ε-Ag3Sn (space group Pmmn); r²SCAN; modulus of rigidity (G): 26.3 GPa; elastic modulus (E): 71.9 GPa; Poisson ratio: 0.37; mass per unit volume: 9.76 g/cm3; bulk modulus of elasticity: 89.4 GPa; Ranganathan–Ostoja-Starzewski anisotropy index: 0.09; vs expt.: Young's modulus = 99 GPa (296 K), density = 9.93 g/cm³ (Cu3Ti type (oP8))
BaPd8P2 (space group C2/m); r²SCAN; R at λ = 450 nm: 51 %; R at λ = 550 nm: 54 %; R at λ = 633 nm: 55 %; R at λ = 650 nm: 55 %
Li2SrRu2O7 (space group I4/mmm); r²SCAN; maximum spin moment within an atomic sphere: 1.28 Bohr magnetons
NbFeCoZn (space group F-43m); r²SCAN; Zn 3d electron count per atom (filled states): 9.9; zinc 3d band centre (filled states only, Fermi level at zero): -7.12 eV
MnIn4SnS8 (space group R3m); r²SCAN; density of states at the Fermi level: 0.077 per eV per atom
La3Co4Sn4 (space group C2/m); r²SCAN; mean La Bader volume: 24.0 Å^3; mean Co Bader volume: 18.7 Å^3; mean Sn Bader volume: 28.8 Å^3
MoFeGaC (space group P-3m1); r²SCAN; average partial charge on molybdenum by Bader partitioning: 0.79 e; average partial charge on iron by Bader partitioning: 0.62 e; average partial charge on gallium by Bader partitioning: -0.12 e; average partial charge on carbon by Bader partitioning: -1.30 e
Bi2Se2S (space group R-3m); r2SCAN+rVV10 shifted to the HSE06 gap; n_⊥c (λ = 589 nm): 5.38; refractive index along the c axis at 589 nm: 4.62